When Au5 Pd1 Sc6 (space group Cmmm, orthorhombic) is calculated with DFT-r2SCAN, the reflectance (450 nm) is 26 %, the reflectance (550 nm) is 29 %, the reflectance (633 nm) is 52 % and the reflectance (650 nm) is 55 %. When In1 S1 Se1 (space group P2_1/c, monoclinic) is calculated with r2SCAN+rVV10, the elastic constant (C44) is 14.0 GPa, the elastic constant (C55) is 16.4 GPa, the elastic constant (C66) is 19.9 GPa, the elastic constant (C15) is -1.8 GPa, the elastic constant (C25) is 1.6 GPa and the elastic constant (C35) is 5.0 GPa. When FrB3H8 (space group Cmcm) is calculated with r2SCAN+rVV10, the energy above hull is 33 meV/atom, the density is 3.13 g/cm³ and the formation energy with spin-orbit coupling is -0.274 eV/atom. When Co7 Fe1 (space group P4/mmm, tetragonal) is calculated with DFT-r2SCAN, the reflectance (450 nm) is 54 %, the reflectance (550 nm) is 64 %, the reflectance (633 nm) is 64 % and the reflectance (650 nm) is 64 %.